DFT results

formula, theory, remark, rate constant kex(25 °C) per path for exchange with a surface atom [s⁻¹], rate constant kex(100 °C) per path for exchange with a surface atom [s⁻¹], rate constant kex(250 °C) per path for exchange with a surface atom [s⁻¹], rate constant kex(400 °C) per path for exchange with a surface atom [s⁻¹]
"lone W adatom on the Si-alloyed Cu(100) surface, with Si in 25% of top-layer sites", transition-state theory on r²SCAN+rVV10, "not checked against measurements; the adatom is metastable, as it's lower once it enters or rearranges the surface; functionals disagree on its spin; the added element's arrangement is assumed; the prefactor is assumed, and may be tenfold off; only a scale, as the barrier is under 3 kT", 3.9e+11, 6.3e+11, 1.1e+12, 1.4e+12